## polar orthorhombic (Pca21) Hf0.5Zr0.5O2 with Be on 3.12% of the cation sites and compensating vacancies on 1.56% of the O sites, (001) film at -2% biaxial strain, one quasi-random Zr16Hf15BeO63 cell, lowest unconstrained path found for polarization reversal in 32 formula units
DFT-PBEsol results
remark: not checked against measurements
energy barrier to polarisation reversal, ΔEb: 25.3 meV per formula unit

## uncovered (111) face of rhodium, N atom (bonded to H and 2 C, and to Rh of the surface) of intact adsorbed HNEtMe, coverage 1.01 × 10¹⁴ cm⁻²
r2SCAN ΔSCF on r2SCAN+rVV10 geometries results
remark: not checked against measurements
core-level N 1s binding-energy shift (relative to N bonded to H and 2 C in gaseous HNEtMe, after adding the adsorbate-free surface's work function): 0.23 eV
initial-state part of the N 1s shift (relative to N bonded to H and 2 C in gaseous HNEtMe, after adding the adsorbate-free surface's work function): 3.28 eV
final-state (screening) part of the N 1s shift (relative to N bonded to H and 2 C in gaseous HNEtMe, after adding the adsorbate-free surface's work function): -3.05 eV

## bare W(110), O atom (bonded to C and Al, and to W of the surface) of intact adsorbed AlMe2(OiPr), coverage 0.88 per nm²
RPBE ΔSCF on r2SCAN+rVV10 geometries results
remark: not checked against measurements; at best metastable, as a reacted form is lower
core-level O 1s binding-energy shift (relative to O bonded to C and Al in gaseous AlMe2(OiPr), after adding the adsorbate-free surface's work function): -0.34 eV

## inverse spinel Zn2SnO4 (space group No. 91), Ti at an interstitial site (Ti_i)
DD-RSH-CAM results
remark: a lower state may be missing; the guest may have taken a host atom's site; this method missed its lab check on levels
emission FWHM at room temperature for hole capture in charge state +3: 0.73 eV

## V_C near the SiO2/4H-SiC(11-20) interface, 2.3 Å into the 4H-SiC from interface 1, at a site bonded to 4 Si, Fermi level at the VBM of 4H-SiC, against graphite
HISS results
remark: one site in one model; involves a charge that breaks a bond of the interface's own; not checked against measurements
E_form(q = -1): 6.03 eV
E_form(q = -2): 9.61 eV

## wurtzite GaN (space group No. 186), Mn replacing Ga (Mn_Ga), charge +1, spin 3/2, about Cs symmetry, nucleus: N with 1 Mn at 1.88 Å and 3 Ga at 2.00 to 2.01 Å, 1.88 Å from the atom with the most spin
DD-PBE0 on HSE06 geometries results
a_iso(¹⁴N): -3.24 MHz
dipolar hyperfine coupling T of ¹⁴N (A∥ = A_iso + 2T): -2.08 MHz
¹⁴N nuclear quadrupole coupling constant: 1.29 MHz
∫(ρ↑ − ρ↓) dV over the atom's Voronoi cell: -0.070 electrons

## monoclinic ZrO2, Hg replacing Zr (Hg_Zr), charge -1, spin 1/2, about C1 symmetry, nucleus: Zr with 7 O at 2.06 to 2.29 Å, 2.11 Å from the atom with the most spin
DD-PBE0 on HSE06 geometries results
remark: this charge is never the stable one
CQ(⁹¹Zr): -24.3 MHz
∫(ρ↑ − ρ↓) dV over the atom's Voronoi cell: -0.004 electrons

## a parallel bilayer of GaSe-type AlSe on GaSe sliding from AbbA BccB to AbbA CaaC stacking, sites lettered from the bottom, anions in capitals, strained to a common lattice
r2SCAN+rVV10 results
remark: not checked against measurements
sliding barrier (out of AbbA CaaC stacking): 12.84 meV per unit cell
sliding barrier per area (out of AbbA CaaC stacking): 1.057 meV/Å²
sliding barrier (out of AbbA BccB stacking): 12.78 meV per unit cell

## cleavage of the Zr-O bond in ZrF3-OSi(OH)3 (a model cluster for Zr silicate) by aqueous HF, 3 added explicit waters, c(etchant) = 1 mol/L, via initial addition of the new group to the metal
ωB97M-V/C-PCM//B3LYP-D4 results
remark: this method missed its lab check; includes the metal's uptake of water; the metal may hold too few waters; forms with a further bridge, which can be much lower, were left out
complexation free energy at 25 °C (reactant complex minus separated reactants): -96.1 kJ mol⁻¹
G_rel of the Zr–F bond-forming, H-transfer transition state TS1 (25 °C, zero at separated reactants): -71.6 kJ mol⁻¹
ΔG(INT1) at 25 °C relative to separated reactants (scissile bond intact, incoming non-water ligand coordinated to the metal): -107.9 kJ mol⁻¹
relative free energy of the second transition structure (H transfer) at 25 °C, with the sum of the isolated reactants set to zero: -106.3 kJ mol⁻¹
ΔG(IM2) relative to isolated reactants (bond unbroken, new metal-bound group other than H₂O, T = 25 °C): -108.1 kJ mol⁻¹
Gibbs free energy of TS3 (Zr-O bond cleavage) relative to the separated reactants at 25 °C: -91.0 kJ mol⁻¹

## SiH3 on Me-amd-precovered Ir(111) (2.5 Me-amd/nm²), 1.61 nm² cell, Me-amd: N,N'-dimethylacetamidinate
r2SCAN+rVV10//rev-vdW-DF2 results
remark: the same calculation in rev-vdW-DF2 missed its lab check on clean surfaces; a bond is so stretched that an adsorbate may be little more than its pieces
ΔEf [SiH4(g)/H2(g) reference]: -2.29 eV

## Co adatom on pseudomorphic 2 ML Ta/Mo(110)
DFT-PBEsol results
remark: the same calculation in r2SCAN+rVV10 missed its lab check on metal adatoms; functionals disagree on its spin; the added element's arrangement is assumed
ΔE_ads from the free atom (negative = exothermic): -5.438 eV

## monoclinic HfO2 (space group P21/c), S on O's site next to interstitial H, on the O site with 3 Hf neighbours at a mean 2.08 Å, net spin 1 μB at charge 0 and 0 μB at charge -1
DFT-HSE06 results
remark: one charge is never the lowest (negative U)
configuration coordinate displacement ΔQ for the 0/-1 transition: 4.18 amu^½ Å
maximum displacement of any atom between the q = 0 and q = -1 geometries: 0.58 Å

## C-type Y2O3, Co replacing Y (Co_Y), most stable geometry for each charge state
DFT-r2SCAN results
remark: the supercell may bias an open shell's anisotropy; not checked against measurements
lowest (most negative or least positive) strain derivative of the formation energy among defect orientations, (001) biaxial tension, charge state -2, Fermi level at the valence band maximum: -46 meV/%
max. slope of formation energy vs. (001) biaxial tensile strain across orientational variants of the defect, q = -2, EF = VBM: -15 meV/%
minimum ∂E_form/∂ε over orientations, uniaxial tension along [110] with lateral relaxation, charge state -2, Fermi level at Ev: -44 meV/%
maximum strain derivative of the defect formation energy over orientations, uniaxial tension along [110], charge state -2, Fermi level at the VBM: 26 meV/%

## Ta (space group No. 136), migration of the Ir interstitial
DFT-r2SCAN results
QTAIM (Bader) net atomic charge of Ir at the saddle point: -1.99 e
Ir magnetic moment at the saddle point: 0 μB
relaxation volume at the saddle point: 22.1 Å^3
shortest Ir–Ta separation in the transition-state geometry: 2.44 Å

## SiMe3(NMe2) adsorbed on hydroxylated MgO(111), with 13.1 bridging OH per nm², coverage 1.09 per nm², intact
r2SCAN+rVV10 results
substrate deformation energy E_def,sub: 0.03 eV
deformation energy of the adsorbate: 0.01 eV
interaction energy of the strained adsorbate and surface in the distortion/interaction analysis: -0.66 eV
nonlocal dispersion contribution to the adsorption energy: -0.40 eV

## corundum (Al2O3), Au at an interstitial site (Au_i), most stable geometry for each charge state
DFT-r2SCAN results
remark: a doubtful state; not checked against measurements
relaxation volume (charge state -1, electron reservoir at the VBM): 26.8 Å^3
relaxation volume in charge state -1 with the Fermi level at the conduction band minimum: 18.8 Å^3
sensitivity of the defect formation energy to biaxial tensile strain in the (001) plane, charge state -1, electron chemical potential at the VBM: -735 meV/%
minimum ∂E_form/∂ε over orientations, uniaxial tension along [100] with lateral relaxation, charge state -1, Fermi level at Ev: -345 meV/%
maximum strain derivative of the defect formation energy over orientations, uniaxial tension along [100], charge state -1, Fermi level at the VBM: -197 meV/%

## monolayer boron phosphide on a polar monolayer of α-In2Se3-type Ga2Se3, 2×2 on √3×√3 cells, rotated by 30°, the polar layer strained to fit, the polar layer's dipole towards boron phosphide, which lies on its fourfold side
rev-vdW-DF2 with spin-orbit coupling results
remark: not checked against measurements
valence band offset (boron phosphide's edge minus the polar layer's): -0.621 eV
valence band edge of boron phosphide relative to the vacuum below the polar layer: -6.555 eV
conduction band offset (boron phosphide's edge minus the polar layer's): -0.656 eV
conduction band edge of boron phosphide relative to the vacuum below the polar layer: -5.651 eV

## β-Si3N4 (space group No. 176), vacancy–P complex (V_N–P_Si), N site with 3 Si ligands, mean bond length 1.74 Å, net spin moment 0 μB when the charge is -2 and 1 μB when it is -3
HISS results
remark: a lower electronic state was found; it has rearranged away from the named sites; such values missed their lab check
vertical luminescence energy for conduction-band electron capture, initial defect charge -2: 0.36 eV
vertical photoionization energy for electron emission from charge state -3: 3.71 eV
vertical emission energy for radiative capture of a hole by the defect in charge state -3: 2.92 eV
vertical valence-band-to-defect transition energy, initial charge -2: 6.27 eV

## hydroxylated anatase TiO2(001), with 4.7 terminal OH per nm², Al atom (bonded to 3 C, and to O of the surface) of intact adsorbed AlMe3, coverage 0.78 per nm²
HSE06 ΔSCF on r2SCAN+rVV10 geometries results
remark: not checked against measurements; the real surface's full reconstruction is left out; at best metastable, as a reacted form is lower
Al 2p3/2 chemical shift referenced to Al bonded to 3 C in trimethylaluminum (TMA) vapor: -1.98 eV

## ferroelectric LiTaO3 (space group No. 161), Fe replacing Ta (Fe_Ta)
DD-RSH-CAM results
remark: less sure for a partly filled d or f shell; an unsure finite-size correction; a charge may not be stable; the carriers may be the host's own; this method missed its lab check
(5+/4+) charge transition level above the VBM: 1.21 eV
(5+/4+) charge transition level below the CBM: 5.34 eV

## 4H-SiC, vacancy–S complex (V_Si–S_C), 4H polytype, charge +1, spin 3/2, on the hexagonal site of Si and the quasi-cubic site of C, about Cs symmetry, nucleus: Si with 4 C at 1.85 to 1.89 Å, 1.85 Å from the atom with the most spin, mean of 2 alike
DD-PBE0 on HSE06 geometries results
remark: a state with opposed spins is lower; the ground state is unsure
∫(ρ↑ − ρ↓) dV over the atom's Voronoi cell: 0.013 electrons

## Al2SbAs (space group No. 115), Ru at an interstitial site (Ru_i), ordered alloy, elemental reference states for all atomic chemical potentials
r2SCAN+rVV10 with HSE06 band edges results
remark: a lower state may be missing; not checked against measurements
midgap formation energy: 1.70 eV
stable charge state q at midgap EF: 1 e

## bare Cu(111), C atom (bonded to H and 2 C; one of 3 alike) of intact adsorbed pyridine, coverage 1.14 per nm²
PBEsol ΔSCF on r2SCAN+rVV10 geometries results
remark: not checked against measurements; a charge-transfer final state, so the main line may lie higher
core-level C 1s binding-energy shift (relative to C bonded to H and 2 C in gaseous pyridine, a mean over 3 such atoms, after adding the adsorbate-free surface's work function): -0.95 eV

## Ru (space group No. 194), ordered alloy with Zn substituting for 1 of 16 Ru atoms, neutral Ru15Zn supercell, space group P-6m2, uniaxial tension along [0001], all other stress components relaxed
DFT-r2SCAN results
remark: run without spin, though a magnetic state lies lower at the highest stress
length of the most stretched Ru–Ru bond at 0% tensile strain: 2.640 Å
length of the most stretched Ru–Ru bond at 1% tensile strain: 2.656 Å
length of the most stretched Ru–Ru bond at 2.5% tensile strain: 2.682 Å
length of the most stretched Ru–Ru bond at 5% tensile strain: 2.731 Å
length of the most stretched Ru–Ru bond at 7.5% tensile strain: 2.807 Å
length of the most stretched Ru–Ru bond at 10% tensile strain: 2.921 Å